Calculated properties

Formula	Symmetry	System	Theory	Remark	Result
4H-silicon carbide	-	nearest-neighbor Be$_{Si}$–Al$_{Si}$ pair, global-minimum configuration found for each charge state	DFT-HSE06	the spin is unsure; not checked against measurements	relaxation volume (charge -1, Fermi level at the valence band top) 3.3 Å³; relaxation volume (charge -1, Fermi level at the conduction band bottom) 2.9 Å³; slope of the formation energy with tensile biaxial strain in the (001) plane (charge -1, Fermi level at the valence band top) 3 meV/%; slope of the formation energy with tensile strain under uniaxial stress along [100] (charge -1, Fermi level at the valence band top, minimum over orientations) -17 meV/%; slope of the formation energy with tensile strain under uniaxial stress along [100] (charge -1, Fermi level at the valence band top, maximum over orientations) 38 meV/%
monoclinic hafnium oxide	-	nearest-neighbor Li$_{i}$–Ti$_{Hf}$ pair, global-minimum configuration found for each charge state	DFT-HSE06	not checked against measurements	relaxation volume (charge 0) -0.4 Å³
α-quartz GeO2	P3121	N on O's site next to Y on Ge's site, in its lowest form at each charge	DFT-HSE06	the pair may not be bound; not checked against measurements	relaxation volume (charge -1, Fermi level at the valence band top) 28.4 Å³; relaxation volume (charge -1, Fermi level at the conduction band bottom) 19.5 Å³
germanium	-	nearest-neighbor S$_{Ge}$–Al$_{Ge}$ pair, global-minimum configuration found for each charge state	DFT-r2SCAN	-	relaxation volume (charge +1, Fermi level at the valence band top) 2.6 Å³; relaxation volume (charge +1, Fermi level at the conduction band bottom) 10.0 Å³; slope of the formation energy with tensile biaxial strain in the (001) plane (charge +1, Fermi level at the valence band top) -15 meV/%; slope of the formation energy with tensile strain under uniaxial stress along [110] (charge +1, Fermi level at the valence band top, minimum over orientations) -14 meV/%; slope of the formation energy with tensile strain under uniaxial stress along [110] (charge +1, Fermi level at the valence band top, maximum over orientations) -1 meV/%
alpha-quartz SiO2	P3221	Ge on Si's site next to S on O's site, in its lowest form at each charge	DFT-HSE06	not checked against measurements	relaxation volume (charge 0) 23.5 Å³; slope of the formation energy with tensile biaxial strain in the (001) plane (charge 0) -90 meV/%; slope of the formation energy with tensile strain under uniaxial stress along [100] (charge 0, minimum over orientations) -68 meV/%; slope of the formation energy with tensile strain under uniaxial stress along [100] (charge 0, maximum over orientations) -30 meV/%
gallium nitride	-	nearest-neighbor Li$_{i}$–As$_{N}$ pair, global-minimum configuration found for each charge state	DFT-HSE06	not checked against measurements	relaxation volume (charge +1, Fermi level at the valence band top) 21.9 Å³; relaxation volume (charge +1, Fermi level at the conduction band bottom) 28.0 Å³; slope of the formation energy with tensile biaxial strain in the (001) plane (charge +1, Fermi level at the valence band top) -429 meV/%; slope of the formation energy with tensile strain under uniaxial stress along [100] (charge +1, Fermi level at the valence band top, minimum over orientations) -148 meV/%; slope of the formation energy with tensile strain under uniaxial stress along [100] (charge +1, Fermi level at the valence band top, maximum over orientations) -141 meV/%
C-type yttrium oxide	-	Sn$_{i}$, at the global minimum of its migration energy profile	DFT-PBEsol	not checked against measurements	relaxation volume (charge +4, Fermi level at the valence band top) 15.3 Å³; relaxation volume (charge +4, Fermi level at the conduction band bottom) 31.7 Å³
beta-gallium oxide	-	nearest-neighbor Sn$_{Ga}$–Ca$_{Ga}$ pair, global-minimum configuration found for each charge state	DFT-r2SCAN	not checked against measurements	relaxation volume (charge 0) 18.1 Å³; slope of the formation energy with tensile biaxial strain in the (001) plane (charge 0) -312 meV/%; slope of the formation energy with tensile strain under uniaxial stress along [100] (charge 0) -60 meV/%
sapphire (alumina)	-	nearest-neighbor Y$_{Al}$–N$_{O}$ pair, global-minimum configuration found for each charge state	DFT-r2SCAN	not checked against measurements	relaxation volume (charge 0) 15.5 Å³
ordered Hf$_{0.5}$Zr$_{0.5}$O$_2$	Pc	nearest-neighbor N$_{O}$–La$_{Zr}$ pair, ordered alloy, lowest-energy configuration for each charge state	DFT-r2SCAN	not checked against measurements	relaxation volume (charge +1, Fermi level at the valence band top) 17.3 Å³; relaxation volume (charge +1, Fermi level at the conduction band bottom) 19.3 Å³
silicon	-	nearest-neighbor Ni$_{i}$–In$_{Si}$ pair, global-minimum configuration found for each charge state	DD-r²SCAN	-	relaxation volume (charge +1, Fermi level at the valence band top) 17.0 Å³; relaxation volume (charge +1, Fermi level at the conduction band bottom) 14.3 Å³; slope of the formation energy with tensile biaxial strain in the (001) plane (charge +1, Fermi level at the valence band top, minimum over orientations) -175 meV/%; slope of the formation energy with tensile biaxial strain in the (001) plane (charge +1, Fermi level at the valence band top, maximum over orientations) -49 meV/%; slope of the formation energy with tensile strain under uniaxial stress along [110] (charge +1, Fermi level at the valence band top, minimum over orientations) -111 meV/%; slope of the formation energy with tensile strain under uniaxial stress along [110] (charge +1, Fermi level at the valence band top, maximum over orientations) 65 meV/%